Calculated properties

r2SCAN+U predicts that monoclinic MnVP2O7 in C2 has a dE_g/dP of 2.1 meV/GPa, a computed dE_g/d ln V of -0.27 eV, a computed rate of change of the minimum vertical gap with the natural logarithm of volume of 1.34 eV, a d ln μ/d ln V of the magnetic moment μ of 0.07 and a bulk modulus of 129 GPa.
r2SCAN gives monoclinic Sc5Se5S2 in C2/m a n(Sc 3d) per atom summed over filled states of 1.7, a n(Se 4p) per atom summed over filled states of 4.8, a DOS-weighted average of E − E_F over occupied Se 4p states of -4.21 eV, a n(S 3p) per atom summed over filled states of 4.8 and a DOS-weighted average of E − E_F over occupied S 3p states of -4.26 eV.
r2SCAN predicts that HfRhIn5 in P4/mmm has an EFG V_zz (Hf) of -6.87 ×10²¹ V/m², an electric field gradient asymmetry η at the hafnium nucleus of 0.00, a Hf quadrupolar coupling constant C_Q (absolute value) of 560 MHz, a highest nuclear quadrupole resonance frequency of hafnium of 120 MHz, an EFG V_zz (Rh) of 0.71 ×10²¹ V/m² and an electric field gradient asymmetry η at the rhodium nucleus of 0.00.
r2SCAN predicts that cubic nickel indium germanide (NiInGe) in F-43m has a volume per atom of 17.4 A^3/atom.
r2SCAN shifted to the HSE06 gap predicts that orthorhombic strontium lanthanum oxide (SrLa2O4) in Pnma has a n_∞ of 1.98, a high-frequency dielectric constant ε_∞ of 3.94, a real part of the complex refractive index at 589 nm of 2.02, a long-wavelength refractive-index anisotropy of 0.028, a Δn(589 nm) of 0.030 and an Abbe number of 36.
r2SCAN+rVV10 predicts that orthorhombic BaYAgSeS2 in Cmcm (remark: elastically unstable) has a ρ of 5.24 g cm⁻³.
r2SCAN predicts that Ni3Ga2Al in P4/mmm has a formation energy of -0.47 eV atom⁻¹.
r2SCAN predicts that tetragonal ScHfAl2 intermetallic in P4/mmm has a volume per atom of 19.0 A^3/atom.
r2SCAN+U predicts that tetragonal radium niobium vanadium oxide (Ra2NbVO6) in I4/mmm has a CBM effective mass of 0.69 mₑ.
r2SCAN + SOC predicts that triclinic Li(H2SO4)3(HSO4) in P1 has a valence-band spin splitting Δ_v of 1 meV and a conduction-band spin splitting of 0.00 meV.
r2SCAN predicts that monoclinic strontium americium ruthenium oxide (Sr2AmRuO6) in P21/c has a local magnetic moment on Am of 4.78 μ_B and a local magnetic moment on Ru of -1.25 μ_B.
r2SCAN predicts that monoclinic Ag5TeO4 in C2/m has a compression modulus of 95 GPa.
r2SCAN predicts that orthorhombic hafnium silicide (HfSi) in Cmcm has an interband contribution to ε_2 at 0.5 eV of 52, an interband contribution to ε_2 at 0.75 eV of 48, an interband contribution to ε_2 at 1 eV of 38, an interband contribution to ε_2 at 1.25 eV of 30, an interband contribution to ε_2 at 1.5 eV of 24 and an interband contribution to ε_2 at 2 eV of 18.
r2SCAN+rVV10 gives monoclinic gadolinium indium bromide (GdInBr6) in C2 an electron effective mass m* along a direction tilted 19° from the reciprocal axis a* of 0.78 mₑ, an electron effective mass along the b axis of 0.95 mₑ and an electron effective mass along a direction 19° from [001] of 2.3 mₑ.
r2SCAN gives tetragonal LaYAuZn intermetallic in P4mm a d ln μ/d ln V of the magnetic moment μ of 2.11 and a bulk modulus of 67.6 GPa.
r2SCAN predicts that cubic strontium iridium oxide (Sr5Ir6O18) in Im-3 has a formation energy of -1.58 eV atom⁻¹.